Computed values

## trigonal In$_2$Ga$_2$P$_2$SbAs [P3m1], (1+1) SL
PET-MAD-S 1.6 (machine-learned potential) results
VRH shear modulus G: 29.43 GPa
polycrystalline Young's modulus (Hill): 75.60 GPa
c$_{11}$: 95.93 GPa
c$_{12}$: 39.81 GPa
c$_{13}$: 31.43 GPa
c$_{33}$: 131.9 GPa

## trigonal Al$_2$B$_2$N$_2$AsP [P3m1], (1+1) SL
MACE-MPA-0 (machine-learned potential) results
VRH shear modulus G: 72.41 GPa
polycrystalline Young's modulus (Hill): 183.0 GPa
c$_{11}$: 232.3 GPa
c$_{12}$: 86.71 GPa
c$_{13}$: 61.99 GPa
c$_{33}$: 273.9 GPa